DFT results

[LAK on r2SCAN geometries] amorphous InGaZnO4 (a-InGaZnO4), O atom (bonded to 1 In, 1 Ga and 1 Zn; 2.84 Å from the defect) at an O vacancy with one H 4.2 Å away (charge -1; as H on metal; the missing O was bonded to 2 In, 1 Ga and 1 Zn; the metals nearest to the vacant site are In at 1.6 Å, In at 2.0 Å, Zn at 2.2 Å, Ga at 3.3 Å and Ga at 3.4 Å) (remark: such values missed their lab check; a learned potential made the glass; metals trap two of the electrons, and in HSE06 such forms are almost never as stable as charge +1): oxygen-17 quadrupolar coupling C_Q = 3.82 MHz
[HISS] tetragonal strontium titanium oxide (I4/mcm), Cu_Ti center, total spin moment of 1 μB in the +2 charge state and 0 μB in the +1 charge state (remark: a lower electronic state was found; the carrier changes its orbital on the way; depends on the cell's size; may include a distortion of the host itself; such barriers missed their lab check, and real ones can be far lower): classical electron capture barrier at charge +2 from the configuration coordinate diagram = 0.55 eV, Marcus barrier for conduction-band electron capture by the +2 charge state = 0.64 eV, Marcus-theory energy barrier to hole capture, initial charge +1 = 0.06 eV
[rev-vdW-DF2] TiN(111) slab with a full monolayer of NH at the lattice sites of the next N layer, band of the N-H stretch of NH bonded to three Ti (7 modes per cell) at the reacting site before the step N-H* + MoO2Cl2 → N-MoO2Cl* + HCl, cell area 0.9 nm² (remark: not checked against measurements; an idealized termination): infrared band strength per cell for out-of-plane polarisation = 0.1 km/mol
[r2SCAN meta-GGA] amorphous indium-gallium oxide (2:1 In:Ga), O atom (bonded to 2 In and 2 Ga; to 2 In and 1 Ga without the defect; 2.57 Å from the defect) at an O vacancy holding one H (charge -1; as H on metal; the missing O was bonded to 2 In and 2 Ga; nearest metals In at 1.6 Å, In at 2.0 Å, Ga at 2.2 Å, Ga at 3.0 Å and Ga at 3.3 Å) (remark: such values missed their lab check; a learned potential made the glass; it may ionize in a larger cell; metals trap two of the electrons, and in HSE06 such forms are almost never as stable as charge +1; includes a lasting rearrangement of the glass): oxygen-17 quadrupolar coupling C_Q = 2.76 MHz, quadrupolar asymmetry = 0.36
[transition-state theory on PBEsol with r2SCAN+rVV10's prefactor] a single Hf adatom at a close-packed step of W(110) (remark: the same calculation in r2SCAN+rVV10 missed its lab check on barriers; the prefactor is assumed, and may be tenfold off): exchange-mediated step-descent rate per path, 25 °C = 5e-16 s⁻¹, exchange-mediated step-descent rate per path, 100 °C = 1.6e-10 s⁻¹, exchange-mediated step-descent rate per path, 250 °C = 0.00032 s⁻¹, exchange-mediated step-descent rate per path, 400 °C = 0.96 s⁻¹
[LAK on r2SCAN geometries] amorphous gallium-zinc oxide (5:1 Ga:Zn), Ga atom (bonded to 4 O; 3.64 Å from the defect) at interstitial H (charge -1; as H on metal; nearest metals Ga at 1.6 Å, Zn at 2.0 Å, Ga at 3.1 Å, Zn at 3.1 Å and Zn at 3.2 Å) (remark: such values missed their lab check; a learned potential made the glass; usually not the lowest form at this charge; includes a lasting rearrangement of the glass): ⁷¹Ga C_Q = 18.2 MHz
[DFT-LDA] Pca2₁ HfO2 with 6.25% Y on cation sites, compensated by vacancies on 1.56% of O sites, (111) thin film, in-plane biaxial strain -3%, one Hf30Y2O63 quasirandom supercell, homogeneous ferroelectric switching along the polar/spacer layer-exchange path (remark: not checked against measurements): polarization switching barrier = 45.4 meV per formula unit, ΔE between final and initial polarization states, E_final − E_initial, with dopants kept on their original sites = 20.4 meV per formula unit, c-axis spontaneous polarization, half the polarization change on switching = 56.9 μC/cm2
[r2SCAN+rVV10] Pca2₁ HfO2 with La on 3.12% and P on 3.12% of the cation sites, stress-free, one SQS (Hf30LaPO64), homogeneous switching, polar layers become spacers and spacers become polar: mean anion shift relative to the cation sublattice = 0.509 Å, path-averaged dynamical charge of the anion = -1.91 e
[DFT (PBEsol)] a (110) superlattice of perovskite SrTiO3 and CaTiO3, 2 and 2 cation planes in turn, stress-free, space group P-1 (remark: not checked against measurements): calculated E_gap = 2.3 eV
[r2SCAN-D4//ωB97X-D3(BJ)] the product complex of the gas-phase reaction Hf(N(CH3)2)4 + C6H5OH → Hf(OC6H5)(N(CH3)2)3 + HN(CH3)2, singlet; second reactant: a molecular model of a phenolic hydroxyl; surface modeled: an oxidised carbon mask, or a resist (remark: not checked against measurements): H − H(separated reactants) at 298 K = -151.1 kJ mol⁻¹
[r2SCAN+rVV10] CuCl(110), ligand transfer Cl* + BBr3 → Br* + BClBr2, which hands Br to a top Cu atom (originally bonded to 3 Cl), 1.60 nm² cell (remark: the ligand ends on another atom; the whole slab distorted, so it may not be the real surface): Br-Cu distance in the product between the atoms that were meant to bond = 3.18 Å
[PW6B95-D3(BJ)//ωB97X-D3(BJ)] product complex for the gas-phase ligand-exchange reaction RuCl4 + Zn(C2H5)2 → Ru(C2H5)Cl3 + Zn(C2H5)Cl, total electron spin 0 (remark: not checked against measurements; a ground state's spin is unsure): H − H(separated reactants) at 298 K = -233.8 kJ mol⁻¹
[HSE06 ΔSCF on r2SCAN+rVV10 geometries] bare anatase TiO2(101), C atom (in C6H14N; bonded to 3 H and C; one of 4 alike) of the adsorbed product of the step SiH3* → SiH2* + H* (earlier: SiH3(NiPr2) dissociates at its bond to NiPr2), coverage 0.86 per nm² (remark: not checked against measurements; the product may have lower forms): ΔE_B(C 1s) relative to C coordinated by 3 H and one C in SiH3(NiPr2) gas = -0.68 eV
[r2SCAN meta-GGA] amorphous In2O3 (a-In2O3), O atom (bonded to 4 In; 3.41 Å from the defect) at an O vacancy (charge +2; the missing O was bonded to 3 In; nearest metals In at 2.2 Å, In at 2.4 Å, In at 2.6 Å, In at 3.0 Å and In at 3.4 Å) (remark: not checked against measurements; a learned potential made the glass; without the cell's charged background, about 0.2 eV higher per unit of positive charge; with the core hole its sign may differ): initial-state O 1s binding energy relative to the average for oxygen in the defect-free film = 0.16 eV, initial-state O 1s core-level binding energy shift relative to the same atom in the defect-free structure = 0.11 eV
[r2SCAN meta-GGA] GaP:Si (F-43m, N_Si = 7.7×10²⁰ cm⁻³, 3.12% of Ga sites), neutral dopants arranged periodically, cell fixed to the undoped r2SCAN cell (remark: not checked against measurements): SOC correction to E_F − E_C in a rigid-band model of the pristine host at equal electron density = 0.000 eV
[LC-ωPBE-D3(BJ)/SMD//B3LYP-D4 with no outer waters] the aqueous conversion of [Ca(C6H4O2)(OH)(H2O)5]⁻ (distorted dodecahedral, singlet, ligand bound by 2 phenolic O) to [Ca(C6H4O2)(OH)(H2O)5]⁻ (pentagonal bipyramidal, singlet, ligand bound by 1 phenolic O), ligand, in any protonation state: catecholate (remark: not checked against measurements): standard Gibbs free energy change at 25 °C = -2.4 kJ mol⁻¹
[DFT (PBEsol)] Pca2₁ ZrO2 with 6.25% Mg on cation sites, compensated by vacancies on 3.12% of O sites, -2% biaxial strain relative to the polar phase's (001) plane, lowest-energy orientation for this phase, one Zr30Mg2O62 SQS cell (remark: not checked against measurements): min(a_pc, b_pc, c_pc) = 4.955 Å, intermediate pseudocubic lattice parameter = 5.123 Å, maximum pseudocubic lattice parameter = 5.263 Å
[r2SCAN+rVV10] amorphous LaAlO3, reaction Al-O + H2 → Al-H + H-O of one molecule with one Al-O bond, at one 1.71 Å bond picked for a low product, with the attacked Al bonded to 4 O, and the leaving O to 1 Al and 2 La at angles of 128° and 130° to the bond (remark: this method missed its lab check on reaction energies; a learned potential made the glass; other bonds change too; the search is unsure in glasses with a metal; the molecule splits at another bond first; the attacked bond doesn't fully break): reaction free energy (25 °C, 1 bar of each gas) = 0.53 eV, reaction free energy (400 °C, 1 bar of each gas) = 1.05 eV, reaction free energy (900 °C, 1 bar of each gas) = 1.75 eV
[optB88-vdW//rev-vdW-DF2] HI adsorbed on (0001)-oriented ruthenium after prior adsorption of 1.9 C₅H₅ groups per nm², surface cell area 1.59 nm² (remark: the same calculation in rev-vdW-DF2 missed its lab check on clean surfaces): adsorption energy E_ads (negative = bound) = -0.68 eV
[r2SCAN on HSE06 geometries] BN (F-43m), vacancy of B next to interstitial H, charge -1, spin 1/2, about Cs symmetry, nucleus: B with 4 N at 1.49 to 1.60 Å, 3.06 Å from the atom with the most spin, mean of 2 alike (remark: in a test radical the isotropic part was over 25% off the all-electron value): ¹¹B isotropic HFCC = -4.22 MHz, A_dip(¹¹B) (A∥ = A_iso + 2A_dip) = 0.61 MHz
[rev-vdW-DF2] the reaction AlH(N(CH3)2)2* → Al(N(CH3)2)2* + H* on Al/Ru-terminated RuAl(110): r(Al···H) of the scissile bond in the transition structure = 2.48 Å, ν_imag of the transition state (magnitude, slab frozen) = 438 1/cm, Q_ads^TS (Bader, net) = 0.39 e, ZPE correction to the forward barrier = -0.05 eV
[PBE0-D3(BJ)//ωB97X-D3(BJ)] gas-phase dissociative ionization e⁻ + S(NEt2)2 → S(NEt2)⁺ + NEt2 + 2 e⁻ (remark: not checked against measurements): thermochemical reaction threshold ΔE(0 K) = 9.38 eV
[r2SCAN meta-GGA] tungsten monocarbide (P-6m2), diffusion of interstitial osmium: net atomic charge of Os from Bader analysis, lowest-energy state = -0.36 e, Os magnetic moment in the lowest-energy configuration = 0 μB, ground-state relaxation volume = 24.2 Å^3, shortest Os-C distance in the lowest-energy state = 1.84 Å, shortest Os-W distance in the lowest-energy state = 2.34 Å
[DD-PBE0 on HSE06 geometries] monoclinic hafnium dioxide, N_O-Cu_i pair, +1 charge state, spin-1/2, at the O site with 3 Hf neighbors at an average distance of 2.08 Å, near-C1 symmetry: integrated spin density summed over all Cu sites = 0.56 electrons, integrated spin density summed over all Hf sites = 0.00 electrons, integrated spin density summed over all N sites = 0.14 electrons, integrated spin density summed over all O sites = 0.29 electrons
[r2SCAN meta-GGA] amorphous Ga2O3 (a-Ga2O3), O atom (bonded to 3 Ga; 3.06 Å from the defect) at an O vacancy holding one H (charge -1; as H on metal; the missing O was bonded to 3 Ga; nearest metals Ga at 1.4 Å, Ga at 1.7 Å, Ga at 2.1 Å, Ga at 3.1 Å and Ga at 3.5 Å) (remark: such values missed their lab check; a learned potential made the glass; metals trap two of the electrons): oxygen-17 quadrupolar coupling C_Q = 5.29 MHz, quadrupolar asymmetry = 0.83
[r2SCAN-D4/SMD//B3LYP-D4] reaction of H3O⁺(aq) with the AlP model cluster Al(OH)2(H2O)-PH2 that hydrolyzes the Al–P bond, 3 additional explicit water molecules, 1 M etchant, hydrolysis (remark: this method missed its lab check; includes the metal's uptake of water; the metal may hold too few waters): G_rel of the reactant complex (RC) at 25 °C, with the infinitely separated reactants set to zero = -18.0 kJ mol⁻¹, ΔG_TS1 relative to infinitely separated reactants (transfer of 2 H), 25 °C = 10.3 kJ mol⁻¹, relative Gibbs free energy of the intermediate at 25 °C (bond not yet cleaved, nothing new on the metal centre apart from water, separated reactants = 0) = -66.0 kJ mol⁻¹, Gibbs free energy change from the separated reactants to the product complex at 25 °C = -90.1 kJ mol⁻¹
[PBEsol ΔSCF on r2SCAN+rVV10 geometries] clean Pt(111), N atom (in C6H18HfN3; bonded to 2 C and Hf, and to Pt of the surface) of the adsorbed product of the step Hf(NMe2)4 → Hf(NMe2)3* + NMe2*, coverage 0.94 × 10¹⁴ cm⁻² (remark: its lab check passed, but had no case like this; the program warned about the relaxation's electronic state; the product may have lower forms): N 1s core-level binding energy (CLBE, Fermi-level reference, aligned to one measured peak) = 398.50 eV
[HSE06 hybrid DFT] Si4O5N2 on (001) silicon, O atom (bonded to 2 Si at 1.60 to 1.61 Å with an angle of 142°; 3.5 Å from the defect's centre; 4.2 Å into the amorphous Si4O5N2 from the other interface) at an N dangling bond (backed by two Si) with O in place of the N (charge 0; 3.6 Å into the amorphous Si4O5N2 from the interface) in a stack (remark: one small model of the interface): IAO-derived net atomic charge q(O) in the ground state = -0.91 e
[r2SCAN with a full core hole] amorphous indium-gallium oxide (1:5 In:Ga), O atom (of a hydroxyl; neighbours Ga at 2.00 Å (which has 5 O), In at 2.22 Å (6 O), In at 2.32 Å (5 O); H at 0.991 Å; 0.99 Å from the defect) at interstitial H (charge +1; as a hydroxyl; nearest metals Ga at 2.5 Å, Ga at 2.6 Å, In at 2.8 Å, Ga at 2.8 Å and In at 2.9 Å), broadening width 1 eV, energies corrected to reproduce the experimental peak in ZnO (remark: not checked against measurements; a learned potential made the glass): cross section at the 1st of 3 maxima in the O K-edge NEXAFS spectrum = 0.82 Mb, absolute height of the 2nd of 3 peaks in the oxygen K-edge absorption spectrum = 1.18 Mb, photoabsorption cross-section σ at the 3rd of 3 O K-edge peaks = 1.35 Mb
[r2SCAN meta-GGA] baddeleyite (zirconium oxide), Nb_Zr-Si_Zr pair, global-minimum configuration found for each charge state (remark: not checked against measurements): relaxation volume at charge +1, Fermi level at the top of the valence band = -5.0 Å^3, relaxation volume (charge state +1, electron reservoir at the CBM) = -4.9 Å^3, slope of defect formation energy vs. (001) biaxial tensile strain, charge state +1, Fermi level at VBM = 161 meV/%, slope of defect formation energy vs. tensile strain, uniaxial stress along [100], charge +1, Fermi level at the valence band edge = 22 meV/%
[harmonic transition-state theory on r2SCAN+rVV10//rev-vdW-DF2] the reaction cyclo[C(CH2CO)CHCHCHCH]* → cyclo[C(CH2)CHCHCHCH]* + CO* on Ir(100) (remark: the same calculation in rev-vdW-DF2 missed its lab check on barriers): log10 of the forward rate constant in s⁻¹ at 200 °C = 5.6, log10 of the forward rate constant in s⁻¹ at 300 °C = 7.1, log10 of the forward rate constant in s⁻¹ at 400 °C = 8.2, log₁₀(k_−1/s⁻¹), reverse step, per site with θ = 1 for each reacting adsorbate, T = 300 °C = -4.1
[r2SCAN meta-GGA] near-interface V_O–H complex for Hf0.5Zr0.5O2/SiO2 on Si(001), interface 2, first SiO2/Hf0.5Zr0.5O2 contact, 0.1 Å inside a-Hf0.5Zr0.5O2 (remark: one site in one model; not checked against measurements): H binding energy with respect to the isolated atom, Fermi energy at the conduction-band edge of Si (positive if binding is favourable) = 2.31 eV